r2SCAN run on bcc Mo Σ13 (510)[001] symmetric tilt grain boundary containing Ni, one solute per 0.76 nm² of GB, occupying the most loosely packed Mo site (remark: this method missed its lab check) finished: segregation energy ΔE_seg from a bulk Mo substitutional site (negative if bound) = -0.04 eV